{"compound": "antipolar orthorhombic (Pbca) ZrO2 with La on 12.5% of the cation sites, Si on 6.25% of the cation sites and compensating vacancies on 3.12% of the O sites", "system": "stress-free, one quasi-random Zr26La4Si2O62 cell", "method": "r2SCAN+rVV10", "remark": "not checked against measurements; the polar phase is strongly distorted", "energy above the polar orthorhombic phase (Pca2_1) [meV per formula unit]": -6.4}
{"compound": "amorphous phase of In-Ga-Zn-O with 3:1:1 cation stoichiometry", "system": "O atom (bonded to 4 In and 1 Ga; to 3 In and 1 Ga without the defect; 3.34 Å from the defect) at interstitial H (charge -1; as a hydroxyl; nearest metals Ga at 2.5 Å, In at 2.7 Å, In at 3.0 Å, In at 3.0 Å and In at 3.3 Å)", "method": "LAK on r2SCAN geometries", "remark": "such values missed their lab check; a learned potential made the glass; it may ionize in a larger cell; metals trap two of the electrons, and in HSE06 such forms are almost never as stable as charge +1; includes a lasting rearrangement of the glass; the sign means little, as η is near 1", "nuclear quadrupole coupling constant C_Q of ¹⁷O [MHz]": -1.80}
{"compound": "Si(100) (2×1) reconstructed surface with every dimer atom capped by one H", "system": "reaction SiH4 → SiH3* + H* (opening one of the surface's Si-Si bonds), 1.18 nm² cell, gas at 10 Pa", "method": "transition-state theory on ωB97M-V//r2SCAN+rVV10", "remark": "r2SCAN+rVV10 missed its lab check on sticking probabilities", "activation energy for reaction out of the adsorbed state from the Arrhenius equation at 250 °C [eV]": 2.44, "log10 of the rate constant from the adsorbed state in s⁻¹ at 250 °C": -11.3, "common logarithm of the rate coefficient for the reverse process (per second) at 250 °C": -10.7, "base-10 logarithm of the reactive sticking coefficient, 250 °C": -23.7}
{"compound": "gaseous RuMe", "system": "name: methylruthenium", "method": "r2SCAN-D4//ωB97X-D3(BJ)", "remark": "not checked against measurements", "vertical ionization potential [eV]": 7.51, "vertical electron affinity (VEA) [eV]": 0.76, "adiabatic EA [eV]": 0.78, "vertical detachment energy (VDE) of the anion [eV]": 0.76}
{"compound": "free pair of neutral chromium and zirconium atoms", "system": "lowest electronic state found", "method": "scalar-relativistic r2SCAN", "highest occupied molecular orbital (HOMO) energy at r = 2 Å [eV]": -3.48}
{"compound": "bare W(110) surface", "system": "tetrakis(dimethylamido)hafnium adsorbed on a full inhibitor layer of HCOOH (bound by HCOOH → CHO2* + ½ H2; 7.4 per nm²), 1.48 nm² cell", "method": "transition-state theory on optB88-vdW//r2SCAN+rVV10", "remark": "not checked against measurements; with estimated vibrations", "Arrhenius Ea for molecular desorption at 250 °C [eV]": 1.36, "log10 of the molecular desorption rate constant in s⁻¹ at 150 °C": 7.4, "log10 of the molecular desorption rate constant in s⁻¹ at 250 °C": 10.6, "log10 of the molecular desorption rate constant in s⁻¹ at 350 °C": 12.6}
{"compound": "Ti(NH)F2(a) → Ti(NH)F(a) + F(a) on TiN(100)-N/Ti", "method": "optB88-vdW//rev-vdW-DF2", "remark": "this method puts whole depositions too far uphill", "reaction energy E_rxn, non-interacting separate adsorbates [eV]": 0.81}
{"compound": "the reaction AlH(CH3)2Cl* + CoCl* → Al(CH3)2Cl* + CoHCl* on Al/Co-terminated CoAl(110)", "method": "rev-vdW-DF2", "remark": "this method puts whole depositions too far uphill; the program warned about an electronic state", "reaction energy E_rxn, non-interacting separate adsorbates [eV]": -0.06}
{"compound": "gas-phase dissociation InMe2(nPr)⁻ → InMe2 + nPr⁻", "method": "ωB97M-V//ωB97X-D3(BJ)", "remark": "not checked against measurements", "reaction energy for dissociation at 0 K [eV]": 2.87}
{"compound": "a shorted capacitor of polar (Pca21) Hf0.5Zr0.5O2 (001) between W(110) electrodes", "system": "8 cation planes thick, ordered alloy, bcc W strained to fit the film, abrupt single-domain model, polarization counted from cubic fluorite", "method": "LDA on r2SCAN+rVV10 geometries", "remark": "the same calculation in r2SCAN+rVV10 missed its lab check; includes any change in the interface's bonding", "electron barrier change ΔΦn upon polarization switching (away from the electrode minus toward it) [eV]": -0.23}
{"compound": "gas-phase reaction YI → Y + I", "method": "a collision-limit estimate on PBE0-D3(BJ)", "remark": "not checked against measurements", "log₁₀ of the upper-bound high-pressure-limit rate coefficient in s⁻¹ at 200 °C": -24.1, "log₁₀ of the upper-bound high-pressure-limit rate coefficient in s⁻¹ at 300 °C": -17.3, "log₁₀ of the upper-bound high-pressure-limit rate coefficient in s⁻¹ at 400 °C": -12.5}
{"compound": "SiH2CH3* decomposition to SiHCH3* + H* on the Si termination of C49-TiSi2(021) in the a < c < b cell setting", "method": "r2SCAN+rVV10//rev-vdW-DF2", "remark": "the same calculation in rev-vdW-DF2 missed its lab check", "intrinsic activation energy of the surface step, from the adsorbed reactant [eV]": 0.41}
{"compound": "bare Cu(111) surface", "system": "reaction Hf(OtBu)4 → C16H35HfO4* + H* (by C-H scission; Hf(OtBu)4 = tetrakis(tert-butoxo)hafnium) at a full inhibitor layer of acetic acid (bound by AcOH → C2H3O2* + ½ H2; 6.7 per nm²), less one molecule per cell,, 1.48 nm² cell", "method": "r2SCAN+rVV10", "remark": "the inhibitors move aside, over an unknown barrier", "C–H distance of the forming or breaking bond in the activated complex [Å]": 1.86, "H–Cu distance of the forming or breaking bond in the activated complex [Å]": 1.57, "C–Cu distance of the forming or breaking bond in the activated complex [Å]": 2.19}
{"compound": "gaseous SiHCl2", "system": "name: dichlorosilyl radical", "method": "CCSD(T)//ωB97X-D3(BJ)", "adiabatic ionisation energy [eV]": 7.77, "adiabatic EA [eV]": 2.34}
{"compound": "SiH4* on F-precovered Mo(110), 7.1 F nm⁻²", "system": "1.12 nm² cell", "method": "r2SCAN+rVV10//rev-vdW-DF2", "remark": "the same calculation in rev-vdW-DF2 missed its lab check on clean surfaces; the layer rearranges into a higher form than its reference, and a lower one may exist; an adsorbed state may be short-lived; it may split as it lands", "Ead (negative = bound) [eV]": -2.52, "weakening of adsorption relative to the clean surface (positive if weaker) [eV]": 0.27}
{"compound": "2H-AlN", "system": "C substitutional on Al", "method": "HSE06", "dNN(C–N) at q = +1 [Å]": 1.56, "magnitude of the C displacement from its lattice site for defect charge +1 [Å]": 0.02, "dNN(C–N) at q = -1 [Å]": 1.56, "magnitude of the C displacement from its lattice site for defect charge -1 [Å]": 0.98}
{"compound": "ZrO2:(La,Ta) in the polar Pca2₁ phase, on 6.25% and 6.25% of cation sites respectively", "system": "stress-free, one quasi-random Zr28La2Ta2O64 cell, uniform polarization reversal with the polar and spacer layers swapping roles", "method": "LDA", "remark": "not checked against measurements", "ferroelectric switching energy barrier [meV per formula unit]": 26.9, "energy offset of the reversed-polarization state from the starting state, without dopant migration [meV per formula unit]": -3.0, "half the switched polarization along c [μC/cm2]": 54.5}
{"compound": "threefold-coordinated Ga atom with one dangling bond and three N neighbours, near the interface between SiO2 and the polar faces of Al0.25Ga0.75N", "system": "0.6 Å into the Al0.25Ga0.75N from interface 1, the metal face, (0001), of Al0.25Ga0.75N against SiO2, total charge +1, reaction: Ga-H + H on an anion → bare Ga + H2", "method": "r²SCAN", "remark": "one path at one site in one model; not checked against measurements", "transition-state energy relative to an isolated neutral dangling bond, gas-phase H2 and a hole at the valence-band maximum of Al0.25Ga0.75N [eV]": -2.38, "EFS relative to isolated DB⁰ + H2(g) + h⁺ at the Al0.25Ga0.75N VBM [eV]": -2.45}
{"compound": "bare amorphous InGaZnO4", "system": "Si atom (bonded to N and 3 C; one of 2 alike) of intact adsorbed SiMe3(NHSiMe3), coverage 0.86 per nm²", "method": "r2SCAN ΔSCF on r2SCAN+rVV10 geometries", "remark": "not checked against measurements; one small patch, and a learned potential made the glass; a bond of the surface opens", "core-level Si 2p3/2 binding-energy shift (relative to Si bonded to N and 3 C in gaseous SiMe3(NHSiMe3)) [eV]": 0.80, "initial-state part of the Si 2p3/2 shift (relative to Si bonded to N and 3 C in gaseous SiMe3(NHSiMe3)) [eV]": 1.83, "final-state (screening) part of the Si 2p3/2 shift (relative to Si bonded to N and 3 C in gaseous SiMe3(NHSiMe3)) [eV]": -1.03}
{"compound": "HCN* on tetragonal MoSi2(110) (Mo/Si termination)", "method": "detailed balance with unit sticking on r2SCAN+rVV10//rev-vdW-DF2", "remark": "the same calculation in rev-vdW-DF2 missed its lab check on binding energies", "log10 k_des(200 °C) in s⁻¹": -7.3, "log10 k_des(300 °C) in s⁻¹": -3.0, "log10 k_des(400 °C) in s⁻¹": 0.0}
{"compound": "single Sb impurity in porous organosilicate glass (SiCOH) with methyl groups numbering two-thirds of the Si atoms", "system": "charge +2, mean over cells' lowest sites", "method": "r²SCAN", "remark": "this method missed its lab check; the glass is a bond-switching model", "nearest-neighbour distance from Sb [Å]": 2.14}
{"compound": "fluorine-on-oxygen substitutional defect in amorphous indium-gallium-zinc oxide (In:Ga:Zn molar ratio of 1:3:2)", "system": "at an O site originally bonded to Ga at 1.89 Å, Zn at 1.99 Å, Zn at 1.99 Å, Zn at 2.00 Å, Fermi level at the conduction band minimum, against ½F2 and ½O2", "method": "DD-PBE0", "remark": "a learned potential made the glass; not checked against measurements; one site in one model; the ion has left its site, so it's more like an interstitial near a neutral vacancy; includes a lasting rearrangement of the glass", "energy required to form the defect in charge state -1 [eV]": 0.32}
{"compound": "elementary step CH3NCH* → CH3N* + CH* on θ-CuAl2(001) with Al termination", "method": "optB88-vdW//rev-vdW-DF2", "remark": "not checked against measurements", "reaction energy E_rxn, non-interacting separate adsorbates [eV]": -1.28}
{"compound": "CH3CC* → CH2CC* + H* step on the Si-terminated PtSi(011) slab (axes b < a < c)", "method": "r2SCAN+rVV10//rev-vdW-DF2", "remark": "not checked against measurements", "reaction energy E_rxn, non-interacting separate adsorbates [eV]": -0.50}
{"compound": "Ta4N5 (tantalum nitride)", "space_group": "I4/m", "system": "diffusion of interstitial Co", "method": "HSE06 on r2SCAN geometries", "remark": "not checked against measurements; a lower path may be missing; a hybrid on so coarse a k-mesh is unreliable in a metal", "activation energy for migration in three dimensions [eV]": 5.18}
{"compound": "zinc-blende Si0.5Ge0.5", "system": "interstitial vanadium, an ordered alloy, net spin 2 μB at charge +1 and 1 μB at charge 0, in a metastable form at charge +1", "method": "r²SCAN", "remark": "the spin is unsure; such values missed their lab check", "energy released on relaxing charge state +1 from the equilibrium geometry of charge state 0 to its own [eV]": 0.08, "Huang–Rhys factor S for relaxation in charge state +1 from the geometry of charge state 0": 4.8, "1D effective phonon energy ħΩ, charge +1, +1/0 CCD [meV]": 17, "energy released on relaxing charge state 0 from the equilibrium geometry of charge state +1 to its own [eV]": 0.08, "Huang–Rhys factor S for relaxation in charge state 0 from the geometry of charge state +1": 4.6, "1D effective phonon energy ħΩ, charge 0, +1/0 CCD [meV]": 18}
{"compound": "amorphous phase of In-Ga-Zn-O with 2:1:2 cation stoichiometry", "system": "Zn atom (bonded to 4 O; 3.23 Å from the defect) at an O vacancy holding one H (charge +1; as H on metal; the missing O was bonded to 1 In and 2 Ga; nearest metals Ga at 2.1 Å, Ga at 2.4 Å, In at 2.7 Å, Zn at 3.2 Å and Zn at 3.2 Å)", "method": "r²SCAN", "remark": "such values missed their lab check; a learned potential made the glass", "electric quadrupole interaction constant C_Q(⁶⁷Zn) [MHz]": -21.2, "asymmetry parameter η of the electric field gradient tensor": 0.29}
{"compound": "ClF3 on rutile-phase SnO2(110) bearing 4.7 singly coordinated OH and 4.7 bridging OH per nm²", "system": "coverage 0.78 per nm², intact", "method": "r2SCAN+rVV10", "remark": "a bond of the surface opens", "deformation energy of the substrate [eV]": 0.87, "deformation energy of the adsorbate [eV]": 0.52, "interaction energy of the strained adsorbate and surface in the distortion/interaction analysis [eV]": -2.35, "non-local van der Waals contribution to the adsorption energy [eV]": -0.24, "adsorption ΔZPE [eV]": 0.02, "maximum harmonic frequency of the adsorbate [cm^-1]": 620}
{"compound": "β-Si3N4", "space_group": "P6_3/m", "system": "interstitial Au", "method": "r2SCAN with HSE06 band edges", "remark": "a lower state may be missing; spin-orbit coupling matters here, and is left out; less sure for a partly filled d or f shell; a charge may not be stable; the host's gap may be too narrow", "E(+/0) - E_VBM [eV]": 3.19, "E_CBM - E(+/0) [eV]": 2.58, "E(0/-) - E_VBM [eV]": 3.39, "E_CBM - E(0/-) [eV]": 2.37}
{"compound": "Ge(001)-(2×1), bare except at the reaction site", "system": "reaction Cl* + H* → HCl(g) (recombinative desorption) at the two atoms of one dimer (Ge-Cl and Ge-H), 2.56 nm² cell", "method": "rev-vdW-DF2//r2SCAN+rVV10", "remark": "r2SCAN+rVV10 missed its lab check on barriers", "activation energy barrier (Ea) [eV]": 1.39, "reverse reaction barrier relative to the adsorbed product state [eV]": 0.04, "energetic span δE, max(Ej − Ei) with state j after state i, desorption included [eV]": 1.59}
{"compound": "gas-phase reaction RuBr3 → RuBr2 + Br", "method": "CCSD(T)//PBE0-D3(BJ)", "remark": "not checked against measurements; spin-orbit coupling is treated only roughly; the program warned about an electronic state", "BDE at 298 K [kJ mol⁻¹]": 175.9}
{"compound": "perovskite-structured BaSnO3", "system": "(001) film at +1% biaxial strain, space group Fmmm, pseudocubic axes a ≤ b", "method": "PBEsol", "remark": "the same calculation in r2SCAN+rVV10 missed its lab check; its symmetry isn't settled; the gap is narrow, which makes responses unsure; r2SCAN+rVV10 missed a lab check of how strain shifts anatase's soft mode", "a-axis soft-mode contribution normalized to the a-axis ionic dielectric constant": 0.36, "Δε_soft/ε_ion along b": 0.39, "fractional soft-mode contribution to ε_ion along c": 0.40}